Within HSE06 ΔSCF on r²SCAN+rVV10 geometries, a Mo atom (in ClMoO2; bonded to 2 O and Cl, and to Ge of the surface) of the adsorbed product of the step Ge-H* + MoO2Cl2 → Ge-MoO2Cl* + HCl on Ge(111), with one H on each top Ge atom (coverage 0.80 per nm²) (remark: not checked against measurements; the product may have lower forms; less sure, as electrons probably drifted into a level that the hole pulls down; less sure for a transition metal in a compound) is found to have a Mo 3d5/2 BE shift relative to gas-phase MoO<sub>2</sub>Cl<sub>2</sub> (Mo bonded to 2 O and 2 Cl) of -4.33 eV.